DFT results

When mobile electrons in orthorhombic InO6Y3 (space group Cmc21, #36) is calculated with HSE06+SOC, the thermopower at 900 K for a doping level of 1e+18 cm⁻³ is -546 μV K⁻¹, the thermopower at 900 K for a doping level of 1e+19 cm⁻³ is -349 μV K⁻¹ and the thermopower at 900 K for a doping level of 1e+20 cm⁻³ is -166 μV K⁻¹. When holes in C4H18Cl6Hg3N2O2S2 (space group P-1) is calculated with HSE06+SOC (remark: The holes are so heavy that they may hop rather than move in bands, which the calculation assumes), the thermopower at 900 K for a doping level of 1e+18 cm⁻³ is 786 μV K⁻¹, the thermopower at 900 K for a doping level of 1e+19 cm⁻³ is 588 μV K⁻¹, the thermopower at 900 K for a doping level of 1e+20 cm⁻³ is 389 μV K⁻¹ and the thermopower at 900 K for a doping level of 1e+21 cm⁻³ is 191 μV K⁻¹. When holes in KNaTeO3·3H2O (space group P31c) is calculated with HSE06+SOC, the thermopower at 900 K for a doping level of 1e+18 cm⁻³ is 798 μV K⁻¹, the thermopower at 900 K for a doping level of 1e+19 cm⁻³ is 599 μV K⁻¹, the thermopower at 900 K for a doping level of 1e+20 cm⁻³ is 400 μV K⁻¹ and the thermopower at 900 K for a doping level of 1e+21 cm⁻³ is 196 μV K⁻¹. We ran r2SCAN+SOC on holes in tetragonal BF5Li2 (space group I41/amd, #141) (remark: The holes are so heavy that they may hop rather than move in bands, which the calculation assumes) and found that its thermopower at 900 K for a doping level of 1e+18 cm⁻³ is 943 μV K⁻¹, its thermopower at 900 K for a doping level of 1e+19 cm⁻³ is 744 μV K⁻¹, its thermopower at 900 K for a doping level of 1e+20 cm⁻³ is 546 μV K⁻¹ and its thermopower at 900 K for a doping level of 1e+21 cm⁻³ is 347 μV K⁻¹. When mobile electrons in rhombohedral NaO6Sr3Ta (space group R-3c, #167) is calculated with r2SCAN+SOC, the thermopower at 900 K for a doping level of 1e+18 cm⁻³ is -748 μV K⁻¹, the thermopower at 900 K for a doping level of 1e+19 cm⁻³ is -550 μV K⁻¹, the thermopower at 900 K for a doping level of 1e+20 cm⁻³ is -352 μV K⁻¹ and the thermopower at 900 K for a doping level of 1e+21 cm⁻³ is -154 μV K⁻¹. When mobile electrons in tetragonal ordered Zr0.75Ti0.25O2 (space group I-42m, #121) is calculated with HSE06+SOC, the thermopower at 900 K for a doping level of 1e+18 cm⁻³ is -822 μV K⁻¹, the thermopower at 900 K for a doping level of 1e+19 cm⁻³ is -623 μV K⁻¹, the thermopower at 900 K for a doping level of 1e+20 cm⁻³ is -425 μV K⁻¹ and the thermopower at 900 K for a doping level of 1e+21 cm⁻³ is -227 μV K⁻¹. When electrons in AgInSe2 (space group R3m) is calculated with r2SCAN+SOC (remark: The undoped crystal's own electrons and holes change the coefficient by 10 μV/K or more up to 10²⁰ per cm³ at 300 K, up to 10²⁰ at 600 K and up to 10²⁰ at 900 K, and the second set's often at heavier doping and lower temperature too. Those values hang on the overlap, and on giving electrons and holes the same relaxation time. r2SCAN can close a real gap. HSE06 gives these bands no gap), the thermopower at 900 K for a doping level of 1e+18 cm⁻³ is -17 μV K⁻¹, the thermopower at 900 K for a doping level of 1e+19 cm⁻³ is -18 μV K⁻¹, the thermopower at 900 K for a doping level of 1e+20 cm⁻³ is -25 μV K⁻¹ and the thermopower at 900 K for a doping level of 1e+21 cm⁻³ is -45 μV K⁻¹. When mobile electrons in rhombohedral I3Y (space group R-3, #148) is calculated with r2SCAN+SOC, the thermopower at 900 K for a doping level of 1e+18 cm⁻³ is -790 μV K⁻¹, the thermopower at 900 K for a doping level of 1e+19 cm⁻³ is -592 μV K⁻¹, the thermopower at 900 K for a doping level of 1e+20 cm⁻³ is -394 μV K⁻¹ and the thermopower at 900 K for a doping level of 1e+21 cm⁻³ is -194 μV K⁻¹.